Computed values

1. reconstructed β-Si3N4(0001) without any termination, one impact of a neutral 5 eV Cl atom, along the surface normal, targeted 0.1 Å off the highest Si atom, path 0.10 Å from Si (0.6 Å below the top) and 1.66 Å from N (at the top), 0 K slab, depth zero at the host's highest atom, positive downward: r²SCAN molecular dynamics (remark: one trajectory, not a mean) kinetic energy of the projectile (at 1.3 fs) 5.27 eV, kinetic energy of the projectile (at 13 fs) 5.47 eV, kinetic energy of the projectile (at 24.4 fs) 5.80 eV, kinetic energy of the projectile (at 36 fs) 3.72 eV, kinetic energy of the projectile (at 40.4 fs) 1.08 eV, kinetic energy of the projectile (at 76.9 fs) 0.25 eV
2. fluorinated monoclinic HfO2(-111), with 18.3 F per nm², after adding 6.1 HF per nm², one impact of a neutral 50 eV Ar atom, normal impact, aimed 0.1 Å from the top Hf atom, perpendicular distances of the path 1.11 Å to F 1.6 Å above the top and 1.72 Å to F 1.2 Å above the top, slab temperature 0 K, depth zero at the host's highest atom, positive into the slab, negative above: r²SCAN molecular dynamics (remark: the total energy wasn't well conserved; one trajectory, not a mean) kinetic energy of the projectile (at 0.8 fs) 50.02 eV, kinetic energy of the projectile (at 5 fs) 49.87 eV, kinetic energy of the projectile (at 9.2 fs) 48.40 eV, kinetic energy of the projectile (at 13.6 fs) 41.06 eV, kinetic energy of the projectile (at 18.5 fs) 29.00 eV, kinetic energy of the projectile (at 25.2 fs) 4.42 eV
3. p(2×2)-reconstructed clean Si(100) with buckled dimers, one impact of a neutral 25 eV H atom, normally incident, aimed 1.79 Å from a top-layer Si atom and 0.84 Å from one 1.4 Å deep, substrate temperature 0 K, depths relative to the highest substrate atom, negative above it: r²SCAN molecular dynamics (remark: the pseudopotentials make the closest collision's repulsion too low; one trajectory, not a mean) kinetic energy of the projectile (at 5.6 fs) 20.36 eV, kinetic energy of the projectile (at 6.6 fs) 24.87 eV, kinetic energy of the projectile (at 19.1 fs) 24.10 eV, kinetic energy of the projectile (at 32.2 fs) 21.60 eV, kinetic energy of the projectile (at 35.6 fs) 1.53 eV, kinetic energy of the projectile (at 45.7 fs) 13.13 eV
4. one-layer-thick 2D WSe2, one impact of a neutral 25 eV H atom, θ = 0°, impact parameters 0.51 Å to the topmost Se and 1.48 Å to W 1.7 Å below the top, T = 0 K, depth z positive into the slab from the highest host atom, z < 0 above it: r²SCAN molecular dynamics (remark: the pseudopotentials make the closest collision's repulsion too low; one trajectory, not a mean) kinetic energy of the projectile (at 15.5 fs) 23.33 eV
5. (0001) surface of α-quartz SiO2 bearing 9.7 geminal silanols per nm², one impact of a neutral 25 eV Ar atom, incident along the normal, aimed at a point 0.1 Å from the highest Si atom, on a line that passes 1.36 Å from O at the top and 1.42 Å from O 0.2 Å below the top, slab at 0 K, at the moment of the greatest force on the projectile: r²SCAN molecular dynamics (remark: the total energy wasn't well conserved; one trajectory, not a mean) kinetic energy of the projectile 4.91 eV
6. adsorbate-free W(100), one impact of a neutral 25 eV He atom, normally incident, aimed 0.93 Å from a top-layer W atom and 1.44 Å from one 1.5 Å deep, substrate temperature 0 K, depths relative to the highest substrate atom, negative above it: r²SCAN molecular dynamics (remark: one trajectory, not a mean) kinetic energy of the projectile (at 0.4 fs) 24.97 eV, kinetic energy of the projectile (at 2.2 fs) 24.90 eV, kinetic energy of the projectile (at 4.1 fs) 24.72 eV, kinetic energy of the projectile (at 6 fs) 23.92 eV, kinetic energy of the projectile (at 8 fs) 17.36 eV, kinetic energy of the projectile (at 10.4 fs) 18.39 eV
7. bare TiN(100) slab, one impact of a neutral 25 eV F atom, θ = 0°, impact parameters 1.08 Å to the topmost N and 1.12 Å to Ti 0.2 Å below the top, T = 0 K, depth z positive into the slab from the highest host atom, z < 0 above it: r²SCAN molecular dynamics (remark: one trajectory, not a mean) kinetic energy of the projectile (at 29.6 fs) 0.51 eV, kinetic energy of the projectile (at 47.2 fs) 1.61 eV, kinetic energy of the projectile (at 118.1 fs) 2.76 eV, kinetic energy of the projectile (at 197.5 fs) 2.24 eV, kinetic energy of the projectile (at 291.1 fs) 1.15 eV, kinetic energy of the projectile (at 399.5 fs) 0.29 eV